PET-MAD-S 1.6 (machine-learned potential) predicts that Y8C2BiPb3 (Amm2) (+1.6% biaxial strain in the (001) plane) has an energy difference ΔE with respect to the unstrained lattice of 6.300 meV atom⁻¹ and a mean biaxial stress (tension positive) of 2.336 GPa.
HSE06+D3 predicts that TiBr2Cl (Amm2, no. 38) has a longest center-to-vertex distance in the Br coordination polyhedron of 2.596 Å.
DFT (r2SCAN) predicts that Zr3Ni4Ge4 (Immm) (+2.4% biaxial strain in the (001) plane, other dimensions held) has a DOS within ~0.4 eV of EF of 0.421 states/eV per atom, an energy difference ΔE with respect to the unstrained lattice of 19.35 meV atom⁻¹ and a mean biaxial stress (tension positive) of 8.328 GPa.
Experiment gives Pu2O3 (P-3m1) an ordered moment of 0.85 μB (β, hexagonal La2O3 type, for Pu). SOGGA11 predicts that β-Pu2O3 has a largest local magnetic moment (spin contribution) of 4.938 μ_B.